DFT results

Task: estimate the r2SCAN result for ZrNi4Si2 (P42/mnm).
Answer: zirconium electric field gradient (V_zz) -2.16 ×10²¹ V/m², electric field gradient asymmetry η at the zirconium nucleus 0.41, magnitude of e²qQ/h at the Zr site 9.18 MHz, frequency of the uppermost Zr NQR line 2.67 MHz, nickel electric field gradient (V_zz) 0.60 ×10²¹ V/m² and electric field gradient asymmetry η at the nickel nucleus 0.75